Calculated properties

According to a dielectric-dependent hybrid+SOC, the junction between CaSn$_{0.75}$Ti$_{0.25}$O$_{3}$ and LaGa$_{0.75}$Sc$_{0.25}$O$_{3}$ on a (001) LaGa$_{0.75}$Sc$_{0.25}$O$_{3}$ substrate has a hole barrier from the first layer into the second of -0.369 eV, a computed first layer's gap of 5.523 eV and a computed second layer's gap of 6.467 eV.